Computed values

HSE06 ΔSCF on r²SCAN+rVV10 geometries run on amorphous SiO2 with 4.1 OH groups/nm², surface O atom (bonded to Si, and to Al of the adsorbate; 0.3 Å below the adsorbate-free surface's top heavy atom) beside the adsorbed product of the step O-H* + AlCl3 → O-AlCl2* + HCl, coverage 0.69 × 10¹⁴ cm⁻² (remark: its lab check passed, but had no case like this; one small patch, and a learned potential made the glass; the surface is metastable, as it has a lower form; the product may have lower forms) finished: core-level O 1s binding energy (from the vacuum level of the adsorbate-free surface, calibrated to one measured line) = 537.10 eV, core-level O 1s binding-energy shift (relative to the substrate's own line) = -1.07 eV